Calculated properties

When CuInBr4 [C2/m] is calculated with rev-vdW-DF2, the formation energy is -0.82 eV/atom. We ran r2SCAN on monoclinic K₃AsP₂ [No. 15] and found that its formation energy is -0.43 eV/atom. When Co3AlCu2 [Amm2] is calculated with MACE-MPA-0 (machine-learned potential), the formation energy is -0.06 eV/atom. We ran BLYP on Co3Ge2S2 [R-3m] and found that its formation energy is -0.14 eV/atom. We ran HSE06 on Sr2ZnH6 [I4/mmm] and found that its formation energy is -0.40 eV/atom. We ran PBEsol on hexagonal Y₂PbC [No. 194] and found that its formation energy is -0.56 eV/atom. We ran HSE06 on orthorhombic BaCa₃S₄ [No. 65] and found that its formation energy is -2.24 eV/atom. When orthorhombic Pd₄NiAuSn₂ [No. 47] is calculated with HSE06, the formation energy is -0.48 eV/atom.